{"compound": "tetragonal Cs₂PbClI₄Br", "space_group": "I4mm", "method": "hybrid DFT (HSE06)", "remark": "doubtful: the cell and its end members may not have kept one structure", "energy of mixing from Cs2PbClBr5 and Cs2PbClI5 in the I4mm structure [meV/atom]": 3.048}